{"compound": "F_1 on clean GaAs(110)", "method": "transition-state theory on r²SCAN+rVV10", "remark": "this method missed its lab check on barriers; the prefactor is assumed, and may be tenfold off", "hopping rate per path in the easiest direction at 25 °C [s⁻¹]": 0.011, "hopping rate per path in the easiest direction at 100 °C [s⁻¹]": 11, "hopping rate per path in the easiest direction at 250 °C [s⁻¹]": 28000, "hopping rate per path in the easiest direction at 400 °C [s⁻¹]": 2.2e+06}
{"compound": "individual F atom on the (110) surface of Rh", "method": "transition-state theory on PBEsol", "remark": "the same calculation in r2SCAN+rVV10 missed its lab check on barriers; only a scale, as the barrier is under 3 kT", "hopping rate per path in the easiest direction at 400 °C [s⁻¹]": 4.8e+11}
{"compound": "individual Zr atom on the (0001) surface of Hf", "method": "transition-state theory on r²SCAN+rVV10 with PBEsol's prefactor", "remark": "this method missed its lab check on barriers; the slab's magnetism may be an artefact; only a scale, as the barrier is under 3 kT", "hopping rate per path in the easiest direction at 25 °C [s⁻¹]": 5.6e+11, "hopping rate per path in the easiest direction at 100 °C [s⁻¹]": 6.8e+11, "hopping rate per path in the easiest direction at 250 °C [s⁻¹]": 8.4e+11, "hopping rate per path in the easiest direction at 400 °C [s⁻¹]": 9.4e+11}
{"compound": "a single Pt adatom on Si(111), with one F on each top Si atom", "method": "transition-state theory on PBEsol with r²SCAN+rVV10's prefactor", "remark": "the same calculation in r2SCAN+rVV10 missed its lab check on barriers; the adatom is metastable, as it's lower once it enters or rearranges the surface; it lies within the top layers, so is no ordinary adatom; the saddle lies beneath the surface; an idealized termination", "hopping rate per path in the easiest direction at 25 °C [s⁻¹]": 1.1e+07, "hopping rate per path in the easiest direction at 100 °C [s⁻¹]": 1.3e+08, "hopping rate per path in the easiest direction at 250 °C [s⁻¹]": 2.1e+09, "hopping rate per path in the easiest direction at 400 °C [s⁻¹]": 1e+10}